Computed values

Calculations on an O atom (bonded to 1 In, 1 Ga and 2 Zn; 3.52 Å from the defect) (the lower in shift of 2 such) at interstitial H (charge +1; as a hydroxyl; nearest metals Ga at 2.4 Å, Ga at 2.5 Å, Zn at 2.8 Å, In at 3.4 Å and Zn at 3.5 Å) in non-crystalline In–Ga–Zn oxide with [In]:[Ga]:[Zn] = 1:3:6 with r2SCAN meta-GGA (remark: not checked against measurements; a learned potential made the glass; without the cell's charged background, about 0.2 eV higher per unit of positive charge; with the core hole its sign may differ) yield an initial-state O 1s core-level binding energy shift relative to the O average in the defect-free film of -0.15 eV and an initial-state O 1s core-level shift (CLS) from the same atom's binding energy in the pristine structure of 0.05 eV. Calculations on randomly distributed substitutional Zr on Ru sites in Ru (P6₃/mmc) (3.1 defects per 100 lattice sites) with DFT (PBEsol) yield a DOS at EF of 0.80 states/(eV atom).